Calculated properties

We ran ωB97M-V/C-PCM//B3LYP-D4 with no outer waters on the aqueous equilibrium [CoF3(H2O)2]⁻ + F⁻ ⇌ [CoF4]²⁻ + 2 H2O (remark: the same calculation in ωB97M-V/SMD missed its lab check) and found that its log10 K_assoc at T = 25 °C is 10.2.
When the binding of F⁻ to [PbF2(H2O)] in water to give [PbF3]⁻ and H2O is calculated with ωB97M-V/SMD//B3LYP-D4 with no outer waters (remark: this method missed its lab check; the method's mean absolute error on like measurements is 8.1 log units), the log10 K_assoc at T = 25 °C is 11.8 and the standard reaction Gibbs energy at 25 °C is -67.2 kJ/mol.
We ran r2SCAN-D4/SMD//B3LYP-D4 with no outer waters on the aqueous equilibrium [Ru(H2O)6]³⁺ + C5H8NO2⁻ ⇌ [Ru(C5H8NO2)(H2O)4]²⁺ + 2 H2O (ligand, in any protonation state: L-prolinate) (remark: the same calculation in ωB97M-V/SMD missed its lab check; the method's mean absolute error on like measurements is 8.8 log units) and found that its log10 K_assoc at T = 25 °C is 31.1.
When the aqueous equilibrium [Co(H2O)6]²⁺ + CN⁻ ⇌ [Co(CN)(H2O)5]⁺ + H2O (ligand, in any protonation state: cyanide) is calculated with r2SCAN-D4/SMD//B3LYP-D4 with 12 explicit outer waters (remark: the same calculation in ωB97M-V/SMD missed its lab check; the method's mean absolute error on like measurements is 1.9 log units), the log10 K_assoc at T = 25 °C is 10.0.
When the aqueous reaction of [Cu(C3H4N2)(H2O)3]⁺ with C3H4N2 to form [Cu(C3H4N2)2]⁺ and 3 H2O (ligand, in any protonation state: pyrazole) is calculated with ωB97M-V/SMD//B3LYP-D4 with no outer waters (remark: this method missed its lab check; the method's mean absolute error on like measurements is 8.1 log units), the log10 K_assoc at T = 25 °C is 6.0 and the standard reaction Gibbs energy at 25 °C is -34.3 kJ/mol.
We ran ωB97M-V/C-PCM//B3LYP-D4 with no outer waters on the solution-phase equilibrium C4H4NO2⁻ + [Ni(H2O)6]²⁺ ⇌ [Ni(C4H4NO2)(H2O)5]⁺ + H2O (solvent: water) (ligand, in any protonation state: succinimidate) (remark: the same calculation in ωB97M-V/SMD missed its lab check) and found that its log10 K_assoc at T = 25 °C is 16.7.
We ran LC-ωPBE-D3(BJ)/SMD//B3LYP-D4 with no outer waters on the aqueous equilibrium [Fe(H2O)6]²⁺ + C5H7O2⁻ ⇌ [Fe(C5H7O2)(H2O)4]⁺ + 2 H2O (ligand, in any protonation state: acetylacetonate) (remark: the same calculation in ωB97M-V/SMD missed its lab check; the method's mean absolute error on like measurements is 8.8 log units) and found that its log10 K_assoc at T = 25 °C is 15.6.
We ran PBE0-D3(BJ)/SMD//B3LYP-D4 with 12 explicit outer waters on the aqueous equilibrium [Y(H2O)8]³⁺ + C2H4O7P2⁴⁻ ⇌ [Y(C2H5O7P2)(OH)(H2O)6]⁻ + H2O (ligand, in any protonation state: 1-hydroxyethane-1,1-diphosphonate) (remark: the same calculation in ωB97M-V/SMD missed its lab check; the method's mean absolute error on like measurements is 2.2 log units) and found that its log10 K_assoc at T = 25 °C is 16.7.
When the aqueous ligand exchange [VCl(H2O)5]²⁺ + Cl⁻ → [VCl2(H2O)4]⁺ + H2O is calculated with ωB97M-V/SMD//B3LYP-D4 with no outer waters (remark: this method missed its lab check; the method's mean absolute error on like measurements is 8.1 log units), the log10 K_assoc at T = 25 °C is 7.9 and the standard reaction Gibbs energy at 25 °C is -44.8 kJ/mol.
When the aqueous complexation reaction [Co(H2O)6]2+ + C3H4N2 = [Co(C3H4N2)(H2O)5]2+ + H2O (ligand, in any protonation state: pyrazole) is calculated with r2SCAN-D4/SMD//B3LYP-D4 with no outer waters (remark: the same calculation in ωB97M-V/SMD missed its lab check; the method's mean absolute error on like measurements is 8.8 log units), the log10 K_assoc at T = 25 °C is 2.8.
We ran PBE0-D3(BJ)/SMD//B3LYP-D4 with no outer waters on the aqueous equilibrium [Mn(H2O)6]²⁺ + C2O4²⁻ ⇌ [Mn(C2O4)(H2O)4] + 2 H2O (ligand, in any protonation state: oxalate) (remark: the same calculation in ωB97M-V/SMD missed its lab check; the method's mean absolute error on like measurements is 8.8 log units) and found that its log10 K_assoc at T = 25 °C is 12.9.
We ran r2SCAN-D4/SMD//B3LYP-D4 with 12 explicit outer waters on [Ga(H2O)6]³⁺ + NH2OH ⇌ [Ga(NH2OH)(H2O)5]³⁺ + H2O in water (ligand, in any protonation state: hydroxylamine) (remark: the same calculation in ωB97M-V/SMD missed its lab check; the method's mean absolute error on like measurements is 1.9 log units) and found that its log10 K_assoc at T = 25 °C is 3.0.
When [In(NH3)5(H2O)]³⁺ + NH3 ⇌ [In(NH3)6]³⁺ + H2O in water is calculated with PBE0-D3(BJ)/SMD//B3LYP-D4 with no outer waters (remark: the same calculation in ωB97M-V/SMD missed its lab check; the method's mean absolute error on like measurements is 8.8 log units), the log10 K_assoc at T = 25 °C is 5.0.
We ran ωB97M-V/C-PCM//B3LYP-D4 with no outer waters on the solution-phase equilibrium NO3⁻ + [Ru(H2O)6]²⁺ ⇌ [Ru(NO3)(H2O)5]⁺ + H2O (solvent: water) (ligand, in any protonation state: nitrate) (remark: the same calculation in ωB97M-V/SMD missed its lab check) and found that its log10 K_assoc at T = 25 °C is 5.9.
When the reaction [Co(H2O)6]²⁺ + C3H10N2 ⇌ [Co(C3H10N2)(H2O)4]²⁺ + 2 H2O in aqueous solution (ligand, in any protonation state: 1,3-diaminopropane) is calculated with r2SCAN-D4/SMD//B3LYP-D4 with 12 explicit outer waters (remark: the same calculation in ωB97M-V/SMD missed its lab check; the method's mean absolute error on like measurements is 1.9 log units), the log10 K_assoc at T = 25 °C is 9.2.
We ran r2SCAN-D4/SMD//B3LYP-D4 with 12 explicit outer waters on the aqueous equilibrium [HfF6]²⁻ + F⁻ ⇌ [HfF7]³⁻ (remark: the same calculation in ωB97M-V/SMD missed its lab check; the method's mean absolute error on like measurements is 1.9 log units) and found that its log10 K_assoc at T = 25 °C is -3.5.
We ran PBE0-D3(BJ)/SMD//B3LYP-D4 with no outer waters on the solution-phase binding step Cl⁻ + [PtCl5(H2O)]⁻ ⇄ [PtCl6]²⁻ + H2O (solvent: water) (remark: the same calculation in ωB97M-V/SMD missed its lab check; the method's mean absolute error on like measurements is 8.8 log units) and found that its log10 K_assoc at T = 25 °C is 9.3.
We ran PBE0-D3(BJ)/SMD//B3LYP-D4 with 12 explicit outer waters on the ligand substitution [Ru(H2O)6]³⁺ + HPO4²⁻ → [Ru(HPO4)(H2O)5]⁺ + H2O in water (ligand, in any protonation state: phosphate) (remark: the same calculation in ωB97M-V/SMD missed its lab check; the method's mean absolute error on like measurements is 2.2 log units) and found that its log10 K_assoc at T = 25 °C is 9.1.
When the coordination of the C6H5O7³⁻ ligand to [Mg(H2O)6]²⁺ that forms [Mg(C6H5O7)(H2O)3]⁻ and liberates 3 H2O under aqueous conditions (ligand, in any protonation state: citrate) is calculated with ωB97M-V/SMD//B3LYP-D4 with 12 explicit outer waters (remark: this method missed its lab check; the method's mean absolute error on like measurements is 1.8 log units), the log10 K_assoc at T = 25 °C is 11.2 and the standard reaction Gibbs energy at 25 °C is -64.2 kJ/mol.
When the reaction [Cr(H2O)6]³⁺ + C3H3N2⁻ ⇌ [Cr(C3H4N2)(OH)(H2O)4]²⁺ + H2O in aqueous solution (ligand, in any protonation state: pyrazole) is calculated with ωB97M-V/SMD//B3LYP-D4 with 12 explicit outer waters (remark: this method missed its lab check; the method's mean absolute error on like measurements is 1.8 log units), the log10 K_assoc at T = 25 °C is 15.6 and the standard reaction Gibbs energy at 25 °C is -88.9 kJ/mol.
When the aqueous equilibrium [Fe(H2O)6]³⁺ + C6H5N3 ⇌ [Fe(C6H5N3)(H2O)5]³⁺ + H2O (ligand, in any protonation state: benzotriazole) is calculated with ωB97M-V/SMD//B3LYP-D4 with 12 explicit outer waters (remark: this method missed its lab check; the method's mean absolute error on like measurements is 1.8 log units), the log10 K_assoc at T = 25 °C is 0.1 and the standard reaction Gibbs energy at 25 °C is -0.3 kJ/mol.
We ran DLPNO-CCSD(T)/CBS//B3LYP-D4 plus ωB97M-V/SMD solvation with no outer waters on the aqueous complexation reaction [Zn(H2O)6]2+ + C2H3N3 = [Zn(C2H3N3)(H2O)5]2+ + H2O (ligand, in any protonation state: 1,2,3-triazole) (remark: the same calculation in ωB97M-V/SMD missed its lab check; the method's mean absolute error on like measurements is 9.5 log units) and found that its log10 K_assoc at T = 25 °C is 0.1.
When the binding of Cl⁻ to [VCl5(H2O)] in water to give [VCl6]⁻ and H2O is calculated with PBE0-D3(BJ)/SMD//B3LYP-D4 with 12 explicit outer waters (remark: the same calculation in ωB97M-V/SMD missed its lab check; the method's mean absolute error on like measurements is 2.2 log units; a species often fell apart among outer waters), the log10 K_assoc at T = 25 °C is -3.5.
We ran ωB97M-V/SMD//B3LYP-D4 with no outer waters on the binding of the NO2⁻ anion to [Ni(H2O)6]²⁺ yielding [Ni(NO2)(H2O)4]⁺ + 2 H2O in water (ligand, in any protonation state: nitrite) (remark: this method missed its lab check; the method's mean absolute error on like measurements is 8.1 log units) and found that its log10 K_assoc at T = 25 °C is 4.9 and its standard reaction Gibbs energy at 25 °C is -28.0 kJ/mol.